Simulation summary

a collision-limit estimate on ωB97M(2)//PBE0-D3(BJ) predicts that the gas-phase reaction W(CO)5(PH3) → W(CO)4(PH3) + CO (remark: not checked against measurements) has an upper bound on log10(k∞/s⁻¹) at 200 °C of -3.3, an upper bound on log10(k∞/s⁻¹) at 300 °C of 0.5 and an upper bound on log10(k∞/s⁻¹) at 400 °C of 3.1. PBEsol on r2SCAN geometries predicts that one impact of a neutral 50 eV Ar atom on Si(111):OH (1 ML, atop every top Si) (incident along the normal, on a line that passes 1.68 Å from O 1.7 Å above the top and 1.72 Å from Si at the top, slab at 0 K, at the moment of the greatest force on the projectile) (remark: not checked against measurements; one trajectory, not a mean) has a P.E. w.r.t. the resting slab and a non-interacting projectile of 25.16 eV. PBEsol on r2SCAN geometries predicts that an excess Mg atom in non-crystalline Si₄O₅N₂ (charge 0, mean over cells) (remark: not checked against measurements; a learned potential made the glass; a lower path may be missing) has an activation barrier for moving 10 Å from the ground-state site of 2.47 eV. PBEsol on r2SCAN geometries gives substitutional germanium on an tungsten site in a-Ni₅₅W₄₅ (mean over sites) (remark: not checked against measurements; a learned potential made the glass; only 1 site gave a value) a substitution energy with bulk Ge and bulk W as reference states of -0.28 eV. PBEsol on rescaled r2SCAN geometries predicts that the H_i-O_Ni defect pair (O off-center) in cubic nickel monoaluminide (Pm3̄m, no. 221) (CsCl type structure, 108-site supercell, 4.10 Å apart, sharing no host neighbours, H beside 2 Ni, O beside 4 Al and 1 Ni) (remark: not checked against measurements; the lone H has another site of nearly the same energy; may include binding to the vacancy beside O) has an Eb (positive if bound) of 0.021 eV. r2SCAN on HSE06 geometries gives the Mg_Si-Cᵢ complex in 4H-silicon carbide (4H polytype, charge -1, spin 1/2, on the quasi-cubic site of Si, about Cs symmetry, nucleus: Mg with 5 C at 2.05 to 2.22 Å, part of the defect, 2.22 Å from the atom with the most spin) (remark: the isotropic part lacks core polarization) an isotropic part of the ²⁵Mg hyperfine tensor of 0.76 MHz and an anisotropic ²⁵Mg hyperfine coupling constant b (A∥ = a + 2b) of 0.08 MHz. LAK on r2SCAN+rVV10 geometries gives γ-InSe (R3m) with 6.25 % of the In atoms substituted by Cd, i.e. 1.1×10²¹ Cd per cm³ (bulk layered crystal, periodic array of neutral dopants, site beside 3 Se and 1 In (in its layer's lower half, along z), at the undoped r2SCAN+rVV10 lattice, site symmetry 3m, no spin-orbit coupling) (remark: not checked against measurements; another form is close in energy, and other methods may prefer it) an E_VBM − EF (pristine host, rigid bands, equal hole concentration) of 0.462 eV and a N(EF) of the undoped host with rigid bands at the same hole concentration of 4.1e+21 per eV per cm³. PBEsol predicts that tantalum diffusion along the (112̄1)[11̄00] symmetric tilt grain boundary in hexagonal close-packed ruthenium (remark: the same calculation in r2SCAN missed its lab check) has an E_segr vs the solute in its ground-state site in bulk Ru (<0 = bound) of -0.34 eV. PBEsol predicts that a lone Bi adatom at a step of Ir(100) whose edge runs along a close-packed row (remark: the same calculation in r2SCAN+rVV10 missed its lab check on metal adatoms) has an atomic adsorption energy at the ascending step edge, relative to the free atom (negative if bound) of -5.618 eV. r2SCAN+rVV10 predicts that the reaction S-S + CH3OH → S-OCH3 + H-S of one molecule with one S-S bond in amorphous GeS2 (at one 2.06 Å bond picked for a low transition state, with the attacked S bonded to 1 S and 1 Ge, and the leaving S to 1 S and 1 Ge at an angle of 100° to the bond) (remark: a learned potential made the glass; other bonds change too; the highest of 2 saddles; a higher saddle may lie on the way) has a change in zero-point energy from the isolated gas molecule and empty glass to the transition state of -0.06 eV. DD-r2SCAN gives the F_O-Hᵢ complex in corundum (aluminum oxide) (net spin 1 μB at charge +3 and 0 μB at charge +2, in a metastable form at charge +3) (remark: the pair isn't bound at some charges; such values missed their lab check) a vertical luminescence energy for conduction-band electron capture, initial defect charge +3 of 7.24 eV and an E_abs for hole photoemission to the valence band from q = +3 (vertical) of 2.91 eV. optB86b-vdW on r2SCAN geometries gives vacancy-assisted potassium migration in cubic titanium monocarbide (Fm3̄m, no. 225) (on Ti's site, paired with a vacancy of Ti, rich limits set by the pure elements or spontaneous vacancies, ignoring other compounds) (remark: the same calculation in r2SCAN missed its lab check; an upper bound; a lower path may be missing; diffusion in real samples may be far faster) a diffusion activation energy at the equilibrium vacancy concentration under Ti-rich conditions of 5.92 eV and a diffusion activation energy at the equilibrium vacancy concentration under C-rich conditions of 5.06 eV.